We ran rev-vdW-DF2 on P migration toward the Al-terminated (110) face of Al3Ti from below (1.4 × 10¹⁴ P atoms/cm², migration from the most favorable site 2.15–5 Å deep to the most favorable one no deeper than 2.15 Å) (remark: not checked against measurements; metastable, as a structure with a displaced host atom lies over 1 eV lower; the saddle leads to a state with a displaced host atom; not the effective barrier, as the route passes a lower minimum that would trap the atom) and found that its E_TS − E_IS without zero-point energy is 0.31 eV.